First-principles data

Ni$_{Si}$ in Co1 Si1 (P2$_1$3) was studied in GGA-PBEsol (remark: it's magnetic in only some functionals), where its μ_Ni of the defect atom (local, > 0 if aligned with the cell moment) equals 0.00 μB.
Within r²SCAN, P segregant at the Σ3 (111)[1-10] STGB in bcc Mo (on the Mo site under the strongest compression, 1 solute/0.69 nm²) (remark: this method missed its lab check) is found to have a solute binding energy relative to a substitutional site in bulk Mo, negative if bound of -1.79 eV.
the reaction Ru(EtCp)(dmpd)* + O* → Ru(dmpd)* + cyclo[C(CH2CH3)(O)CHCHCHCH]* on Ru(0001) (dmpd: 2,4-dimethylpentadienyl) was studied in RPBE//rev-vdW-DF2 (remark: an adsorbed state has a lower form, perhaps behind a barrier; a lower path, on which other bonds change too, may exist; a lower minimum lies just before the saddle; only an estimate, as no saddle converged), where its ΔE‡ from the separately adsorbed reactants equals 2.87 eV.
the elementary step CH$_3$N(CH)CH$_3$* → CH$_3$N(C)CH$_3$* + H* at the Al/Co-terminated (110) surface of CoAl was studied in RPBE//rev-vdW-DF2 (remark: not checked against measurements), where its Δ$_r$E for separately adsorbed species equals -1.29 eV.
Within HSE06 ΔSCF on r2SCAN+rVV10 geometries, an N atom (in C8H25N4Sn; bonded to H, 2 C and Sn; donating an H bond to O) of reacted Sn(NMe2)4 (turned into C8H25N4Sn (with H from the slab, on Hf and O)) on hydroxylated m-HfO$_2$(-111) slab with 2.3 singly coordinated and 2.3 bridge-bonded OH groups per nm² of surface (adsorbate coverage of 0.76 per nm²) (remark: not checked against measurements; other products may be lower) is found to have a N 1s CLS w.r.t. N coordinated to 2 C and 1 Sn in a free Sn(NMe2)4 molecule of 1.43 eV.
the vapor-phase conversion of MoCl4 to Mo(CH3N(CH3)NH)Cl3 by protonolysis with (CH3)2NNH2 (byproduct HCl) was studied in PW6B95-D3(BJ)//ωB97X-D3(BJ) (remark: the same calculation in ωB97M-V missed its lab check on transition metals' reaction enthalpies), where its molar reaction enthalpy Δ$_r$H at T = 298 K equals -21.3 kJ/mol.
Within harmonic transition-state theory on RPBE//rev-vdW-DF2, the reaction Ir(EtCp)(cod)* → Ir(cod)* + (EtCp)* on Ir(111) precovered with 5.6 NH per nm² (1.61 nm² cell, cod: 1,5-cyclooctadiene) (remark: the layer has a lower arrangement that the search missed; the layer rearranges into a higher form than its reference, and a lower one may exist; the search may have missed a lower arrangement of the layer; the path may rise further; only an estimate, as no saddle converged; may be too fast, as any rise to the separated fragments isn't counted) is found to have a log10 of the reactive sticking probability at 300 °C, assuming no blocking by the layer of -34.7.
Within r²SCAN, the V_Nb–H complex in N1 Nb1 (P-6m2) (H coordinated by 2 Nb and 4 N) (remark: rough, from a coarse k-mesh) is found to have an Ω$_{rel}$ of -3.4 Å³.
the third transition state in the aqueous oxidation of the Si-Si bond of Si(OH)3-SiH3 (a cluster model of silicon) by H2O2 with HCl (3 further explicit waters, etchant at 1 mol/L, its parts already together, multistep oxidation; at this point: Si-O forms, Si-Si breaks, O-O breaks and H transfer) was studied in B3LYP-D4/C-PCM, where its silicon–silicon separation along the bond to the leaving group equals 2.449 Å and its magnitude of the unstable-mode frequency equals 426 cm⁻¹.
Within HSE, Li (Fm-3m) (remark: not checked against measurements) is found to have a ballistic-limit conductance per cross-sectional area, current crossing the (001) plane of 0.753 ×10¹⁵ S/m², a ballistic-limit conductance per cross-sectional area, current crossing the (110) plane of 0.796 ×10¹⁵ S/m², a ballistic-limit conductance per cross-sectional area, current crossing the (111) plane of 0.780 ×10¹⁵ S/m² and a ballistic conductance per area, mean over all planes of 0.779 ×10¹⁵ S/m².
Within r²SCAN, the Σ59 (7-13)[11-2] symmetric tilt grain boundary in rock-salt TiC is found to have a nearest-neighbour C–C spacing (minimum) of 1.38 Å, a smallest distance between an carbon atom and any titanium atom of 1.98 Å and a nearest-neighbour Ti–Ti spacing (minimum) of 2.51 Å.
Within harmonic transition-state theory on r2SCAN+rVV10//rev-vdW-DF2, the dissociation of adsorbed SiH$_3$CH$_3$ into adsorbed CH$_3$ and SiH$_3$ on the Si-terminated NiSi$_2$(111) surface (remark: the same calculation in rev-vdW-DF2 missed its lab check on barriers) is found to have a log10(k$_1$/s⁻¹), forward step, T = 200 °C of -4.8, a log10(k$_1$/s⁻¹), forward step, T = 300 °C of -2.0, a log10(k$_1$/s⁻¹), forward step, T = 400 °C of 0.1, a log₁₀(k_−1/s⁻¹), reverse step, per site with θ = 1 for each reacting adsorbate, T = 300 °C of -10.8 and a log10 γ at 300 °C, γ = reaction probability per gas-surface collision of -14.6.
La1 Rh3 Si2 (Imma) (r²SCAN geometry, c < a < b setting) was studied in r2SCAN with spin–orbit coupling + Boltzmann transport with a constant relaxation time (remark: the same calculation in r2SCAN missed its lab check on Hall coefficients for a constant mean free path; so anisotropic that a polycrystal's value can lie far from the mean), where its low-field ordinary Hall constant at 295 K for a field applied along the a direction (positive if hole-like) equals 6.59 ×10⁻¹⁰ m³/C, its ordinary R$_H$ at 295 K (H ∥ b, low-field limit, negative if electron-like) equals 23.5 ×10⁻¹⁰ m³/C, its ordinary weak-field Hall coefficient at 295 K with the field along the c axis (negative for electron-like carriers) equals 23.4 ×10⁻¹⁰ m³/C and its ordinary Hall coefficient R$_0$ in the weak-field limit at 295 K, averaged over directions (negative for electron-like carriers) equals 17.8 ×10⁻¹⁰ m³/C.
A H$_{i}$-O$_{N}$ pair in 2H-AlN (charge 0, Cs symmetry, local vibrational mode: the 2nd highest of 3) was studied in PBEsol at r2SCAN's lattice, where its wave number within the harmonic approximation equals 1469 cm⁻¹.
Within transition-state theory on ωB97M-V//r2SCAN+rVV10, the reaction [CH3O3S]* + Ru(EtCp)2 → EtCp* + [CH3O3S]Ru(EtCp) (Ru(EtCp)2 = bis(ethylcyclopentadienyl)ruthenium) at a full inhibitor layer of methanesulfonic acid (bound by MeSO3H + NH2* → CH3SO3* + NH3; 3.4 per nm²), less one molecule per cell, on a-Si$_3$N$_4$ with 4.3 NH$_2$/nm² and 4.3 NH/nm² (surface cell area 1.16 nm², p = 10 Pa) (remark: not checked against measurements; from a constrained structure, not a true saddle; its edge-sharing tetrahedra may be unusually reactive; one patch of a glass that a learned potential made; the slab has a lower form; with estimated vibrations) is found to have a log10[k(250 °C)/s⁻¹] for the adsorbed precursor state reacting of -39.3.
vacant O site in amorphous In–Ga–Zn oxide (In:Ga:Zn = 2:1:1) (171-atom supercell, sample 6, E$_F$ at the CBM, referenced to ½O$_2$) was studied in DD-PBE0 (remark: a learned potential made the glass; not checked against measurements), where its site-minimum formation energy, charge +2 equals 2.57 eV and its site-minimum formation energy, charge 0 equals 2.55 eV.
Within RPBE, a regular As-As bond near the Al$_2$O$_3$/As-terminated In$_{0.5}$Ga$_{0.5}$As(001) interface (1.2 Å into the In0.5Ga0.5As from interface 1, the upper As-terminated (001) face of In0.5Ga0.5As against Al2O3, total charge 0, reaction: among the atoms of As-As + HF, a step that breaks As-As, Al-O and F-H and forms As-As, As-H, Al-F and Al-F) (remark: one path at one site in one model; a more direct path may be much lower; an end point may not be fully relaxed; not checked against measurements) is found to have an E$_{TS}$ − E(site⁰) − E(HF, gas) of 0.64 eV.
the splitting of the silicon–hydrogen bond of SiH$_2$(SiH$_3$)–H (a cluster mimicking silicon) by HF dissolved in water (adduct-free direct pathway, 1 M etchant, 3 added explicit waters) was studied in PBE0-D3(BJ)/SMD//B3LYP-D4 (remark: this method missed its lab check), where its free energy of activation ΔG$_{act}$ (25 °C, max. rise from reactants or any prior minimum) equals 85.9 kJ/mol and its common logarithm of the transition-state theory (TST) rate per bond per second in 1 molar etchant at 25 °C equals -2.2.
Br$_{Si}$ in diamond cubic Si (q = +1) was studied in r2SCAN + T-matrix (remark: not checked against measurements; rough, as its electronic state depends on the k-points), where its phonon-scattering resonance frequency f$_{res}$ equals 2.0 THz.
a CsCl-structured polycrystalline RhAl metallization line with a 1 nm insulating liner (trench twice as deep as wide, 295 K, diffuse walls, grain length three times the conductor's width) was studied in PBEsol + a Boltzmann-Landauer line model (remark: not checked against measurements; some of the line model's inputs missed their lab checks; the grain boundaries' resistance may not be converged), where its linear resistance (R per unit length) of the line in a 12 nm wide trench equals 1330 Ω/μm.
Within LDA, non-polar orthorhombic HfO$_2$ (space group Pbcn) doped with 6.25 cat.% Ti (polar-phase (001) in-plane lattice, ε$_∥$ = -2%, this phase in its lowest-energy epitaxial orientation, single quasirandom Hf$_{30}$Ti$_2$O$_{64}$ supercell) (remark: not checked against measurements) is found to have an energy above the polar Pca2_1 film of 65.6 meV per formula unit.
H$_{i}$ in α-quartz SiO$_2$ (P3$_2$21) (charge -1, atom: O with 2 Si at 1.58 to 1.75 Å, 3.3 Å from the defect) was studied in r²SCAN, where its ground-state Bader charge of O equals -1.60 e and its change in O Bader charge relative to the perfect crystal equals 0.02 e.
Within r2SCAN-D4//ωB97X-D3(BJ), the dissociation of gaseous MgF into Mg and F atoms (remark: not checked against measurements) is found to have a ΔE$_{diss}$(0 K) of 4.71 eV.
Ga-substituted wurtzite Al$_{0.83}$Sc$_{0.17}$N (50% cation-site substitution) (stress-free, Ga$_{24}$Al$_{16}$Sc$_8$N$_{48}$ SQS supercell, one configuration) was studied in r²SCAN, where its v$_L$ along c at constant D equals 8.33 km s⁻¹.